Simulation summary

When Pb2ZrTiO6 (I4mm) is calculated with PBE, the lattice constant a is 5.624 Å and the lattice constant c is 9.206 Å.
When KBa3 (P63/mmc) is calculated with RPBE, the formation energy is 0.2 eV/atom.
We ran WC on the (1 0 0) Sr2TiSnO6 surface (I4/m, no. 87) (8.5 Å film) and found that its calculated smallest direct gap is 2.336 eV.
We ran PBE on the (0 1 0) HfFeSi surface (Pnma, no. 62) (3.9 Å film) (remark: doubtful: it includes the strain energy of another functional's geometry) and found that its surface energy is 2.6 J/m2.
We ran PBEsol on a neutral aluminum monovacancy (next to 1 As and 3 P) in Al2PAs (R3m, no. 160) (under +1.2% of biaxial strain in the (0001) plane ({111} on the underlying cubic axes), 52-atom cell, from the pure elements) and found that its formation energy is 4.7 eV.
When the (0 1 0) WMo2 surface (Fmmm, no. 69) (6.7 Å film) is calculated with PBEsol, the work function is 4.9 eV.
When aluminum at the nickel position (site 6 of 6) in Pt2Ni6GeSi7 (Pm, no. 6) (16.7% Al) is calculated with PBE, the lattice constant a is 5.123 Å, the lattice constant b is 3.603 Å, the lattice constant c is 12.11 Å, the mean distance from the doped site to its 10 nearest neighbours is 2.710 Å and the change in volume per atom is 5.622 %.
When neutral sulfur on the magnesium site (site 7 of 8) in magnesium sulfide (MgS) (P3m1, no. 156) (64-atom cell, Mg-rich) is calculated with optB86b-vdW (remark: doubtful: it includes the strain energy of another functional's geometry), the formation energy is 8.1 eV.